Calculated properties

Q: What does DFT-r2SCAN give for MgGa2Te3Se (P1)?
A: The hole conductivity effective mass (directional harmonic mean) is 0.371 mₑ.

Task: estimate the GAM result for GaB3P4 (Cm).
Answer: hole conductivity effective mass (directional harmonic mean) 0.354 mₑ and BP–GaP mixing energy (P63mc endmembers as reference) 244.9 meV atom⁻¹

Q: What does DFT-r2SCAN give for RbK2H2F (I4/mmm)?
A: The hole conductivity effective mass (directional harmonic mean) is 1.484 mₑ.

Q: What does WC give for NaLi2Sb (Amm2) (remark: doubtful)?
A: The hole conductivity effective mass (directional harmonic mean) is 0.462 mₑ.